Calculated properties

According to r2SCAN ΔSCF on r2SCAN+rVV10 geometries, an N atom (in C5H12CuNO; bonded to 3 C and Cu) of the adsorbed product of the step O-H* + Cu(dmap)2 → O-Cu(dmap)* + Hdmap (dmap = 1-dimethylamino-2-propoxo) on α-cristobalite SiO2(101) with 4.9 single silanols per nm² (coverage 0.61 per nm²) (remark: not checked against measurements; the product may have lower forms) has a core-level N 1s binding-energy shift (relative to N bonded to 3 H in gaseous NH3) of 0.82 eV, an initial-state part of the N 1s shift (relative to N bonded to 3 H in gaseous NH3) of 3.49 eV and a final-state (screening) part of the N 1s shift (relative to N bonded to 3 H in gaseous NH3) of -2.67 eV. At the HSE06 level, a complex of a B vacancy and a N-on-B antisite defect (V_B–N_B) in h-BN (at the measured lattice, charge +1, spin 1, about C2v symmetry, nucleus: N with 2 N at 1.36 to 1.39 Å, part of the defect and with the most spin, mean of 2 alike) shows an isotropic ¹⁴N hyperfine coupling a of 18.4 MHz, an axial ¹⁴N hyperfine coupling b (A∥ = a + 2b) of 18.2 MHz, a quadrupole coupling eQVzz/h of ¹⁴N of 4.45 MHz, a field-gradient asymmetry η of 0.15, a net spin on the atom (in its Voronoi cell) of 0.616 electrons and a net s spin on the atom (in its PAW sphere) of 0.021 electrons. At the PBEsol on rescaled r2SCAN geometries level, an isolated 2.29 nm thick (110) slab of OsSi [No. 221] (11-layer slab at 300 K, current in the [001] direction) (remark: not checked against measurements) shows a ballistic conductance per width of 17.4 G₀/nm, a ballistic conductance per cross-sectional area of 0.590 ×10¹⁵ S/m², a ratio to the bulk's ballistic conductance per area of 1.33 and a ratio to the bulk's conductivity (at the same constant relaxation time) of 0.941. According to ωB97X-D3(BJ), the gas-phase silylation Rh(hfac)(CO)2 + SiH2Cl2 → Rh(SiHCl2)(CO)2 + Hhfac (Hhfac: hexafluoroacetylacetone (enol), hfac: hexafluoroacetylacetonate) (remark: an atom bridges the metal and another atom in the product) has a H-O distance (new bond in the second product) of 0.99 Å and a H-O Mayer bond order (new bond in the second product) of 0.88. At the PBEsol on HSE06 geometries level, a complex of substitutional Y on the Hf site and substitutional Sr on the Hf site (Y_Hf–Sr_Hf) in HfZrO4 [No. 7] (polar orthorhombic phase, Hf and Zr in alternate (001) planes, charge 0, spin 1/2, about C1 symmetry, nucleus: Hf with 7 O at 1.96 to 2.25 Å, 3.14 Å from the atom with the most spin) (remark: a lower, rearranged state exists; the isotropic part lacks core polarization) shows an isotropic ¹⁷⁷Hf hyperfine coupling a of -5.20 MHz and an axial ¹⁷⁷Hf hyperfine coupling b (A∥ = a + 2b) of -0.15 MHz. At the HSE06 level, substitutional Nb on the Y site (Nb_Y) in rhombohedral YOF [No. 166] (remark: a further charge may be stable) shows a highest stable charge of 2 e. At the r2SCAN with semicore states level, the 12 Zn atoms in Ga-Zn-O in the amorphous phase (Ga:Zn at. ratio 5:1) (undefected host, quenched structure no. 8) (remark: such values missed their lab check; a learned potential made the glass) shows a mean size of the quadrupole coupling C_Q of ⁶⁷Zn (over all) of 18.9 MHz, a mean size of the quadrupole coupling C_Q of ⁶⁷Zn (over the 9 bonded to 4 O) of 20.5 MHz and a mean size of the quadrupole coupling C_Q of ⁶⁷Zn (over the 3 bonded to 5 O) of 14.2 MHz. According to r²SCAN, HfB2 [No. 191] (AlB2-type phase, under pure shear stress on (0001) along [1-100]) has a lowest phonon frequency (over a small supercell's wavevectors without the translations, negative if imaginary, at 14% shear strain) of 2.98 THz and a lowest phonon frequency (over a small supercell's wavevectors without the translations, negative if imaginary, at 21% shear strain) of 1.69 THz. According to r²SCAN, N on O's site next to Zn on Sn's site in rutile SnO2 [P42/mnm] (in its lowest form at each charge) (remark: not checked against measurements) has a relaxation volume (charge +3, Fermi level at the valence band top) of 7.5 Å³, a relaxation volume (charge +3, Fermi level at the conduction band bottom) of 33.2 Å³, a slope of the formation energy with tensile biaxial strain in the (001) plane (charge +3, Fermi level at the valence band top) of -114 meV/%, a slope of the formation energy with tensile strain under uniaxial stress along [100] (charge +3, Fermi level at the valence band top, minimum over orientations) of -43 meV/% and a slope of the formation energy with tensile strain under uniaxial stress along [100] (charge +3, Fermi level at the valence band top, maximum over orientations) of -3 meV/%. At the r²SCAN level, layered hexagonal (held flat) AlN with Si on 6.25% of the cation sites and compensating vacancies on 2.08% of the cation sites (clamped to the wurtzite phase's (0001) plane at 0% biaxial strain, one quasi-random Al44Si3N48 cell) (remark: not checked against measurements) shows a lattice constant a of 3.098 Å and a lattice constant c of 4.440 Å. At the DD-PBE0 on HSE06 geometries level, a complex of interstitial O and substitutional Nb on the Zr site (O_i–Nb_Zr) in monoclinic ZrO2 [No. 14] (charge 0, spin 1/2, about C1 symmetry, nucleus: Zr with 7 O at 2.06 to 2.30 Å, 3.13 Å from the atom with the most spin) (remark: this charge is never the stable one) shows a net spin on the atom (in its Voronoi cell) of -0.008 electrons. At the r2SCAN on HSE06 geometries level, a complex of substitutional Si on the Hf site and substitutional Lu on the Hf site (Si_Hf–Lu_Hf) in m-HfO2 (charge 0, spin 1/2, about C1 symmetry, nucleus: Lu with 7 O at 2.13 to 2.85 Å, part of the defect, 4.64 Å from the atom with the most spin) (remark: a lower, rearranged state exists; the isotropic part lacks core polarization) shows an isotropic ¹⁷⁵Lu hyperfine coupling a of 9.84 MHz and an axial ¹⁷⁵Lu hyperfine coupling b (A∥ = a + 2b) of 3.43 MHz. According to r2SCAN-D4/SMD//B3LYP-D4, Si-N bond breaking by 2 HF (aqueous, Si3N4 cluster model Si(NH2)(OH)2-N(SiH3)2) (3 additional explicit water molecules, 1 M preassociated etchant, alternative associative pathway, not the lowest path found) (remark: this method missed its lab check; ωB97M-V's Si-N barriers are far below those from measured etch rates) has a Gibbs energy barrier at 25 °C (largest rise from the reactants or any minimum reached first) of 27.1 kJ/mol. According to B3LYP-D4/C-PCM with no outer waters, aqueous [WF(OH)3(H2O)2] (distorted octahedral, triplet) has a O-H bond length of the most positive H of 0.973 Å, a zero-point energy of 240.2 kJ/mol and a coordination number of W of 6. According to PBEsol ΔSCF on r2SCAN+rVV10 geometries, a Si atom (bonded to 4 O, and to W of the surface) of intact adsorbed Si(OEt)4 on adsorbate-free W(110) (adsorbate coverage of 0.88 per nm²) (remark: not checked against measurements; partly dissociated, with a bond stretched by over 18%; at best metastable, as a reacted form is lower) has a core-level Si 2p3/2 binding-energy shift (relative to Si bonded to 4 O in gaseous Si(OEt)4, after adding the adsorbate-free surface's work function) of -0.85 eV. According to HSE06 on r2SCAN geometries, an H atom (neighbours Zn at 1.65 Å (which has 3 O), Ga at 1.81 Å (5 O); nearest O at 2.43 and 2.70 Å) at interstitial H (charge -1; as H on metal; nearest metals Zn at 1.6 Å, Ga at 1.8 Å, Ga at 2.6 Å, Ga at 3.2 Å and In at 3.2 Å) in amorphous 1:2:1 indium-gallium-zinc oxide (remark: such values missed their lab check, which had only other elements; a learned potential made the glass; usually not the lowest form at this charge; includes a lasting rearrangement of the glass) has a quadrupole coupling C_Q of ²H of 0.069 MHz and a field-gradient asymmetry η of 0.22.